PBEsol ΔSCF on r2SCAN+rVV10 geometries gives a surface Zn atom (bonded to 4 O; 2.6 Å below the adsorbate-free surface's top heavy atom) beside intact adsorbed pyridine on a-InGaZnO4 (6.9 OH/nm²) (θ = 0.86 nm⁻²) (remark: its lab check passed, but had no case like this; one small patch, and a learned potential made the glass; the surface is metastable, as it has a lower form; a bond of the surface opens) a binding energy offset of the zinc 2p3/2 photoemission peak from the substrate's own peak of -0.07 eV.

PBEsol ΔSCF on r2SCAN+rVV10 geometries gives a surface Zn atom (bonded to 3 O, and to Cl of the adsorbate; level with the adsorbate-free surface's top heavy atom; one of 2 alike) beside the adsorbed product of the step MoO2Cl2 → MoO2Cl* + Cl* on bare (10-10) facet of hexagonal wurtzite ZnO (θ = 0.75 nm⁻²) (remark: its lab check passed, but had no case like this; the product may have lower forms) a binding energy offset of the zinc 2p3/2 photoemission peak from the substrate's own peak of 0.82 eV.